Computed values

Formula; Method; Remark; Distance to the nearest N atom (at its lowest site) [Å]; Height above the clean surface's outermost atom (at its lowest site) [Å]; Bader charge (at its lowest site) [e]; Magnitude of its Hirshfeld spin moment (at its lowest site) [μB]
Pd adatom on bare TiN(100); r²SCAN+rVV10; the program warned about an electronic state; 2.01; 1.90; -0.32; 0.10